First-principles data

Cu(110) under 1.5% of biaxial compression | r2SCAN+rVV10 | mean d-band energy of surface-layer Cu relative to the Fermi energy: -2.48 eV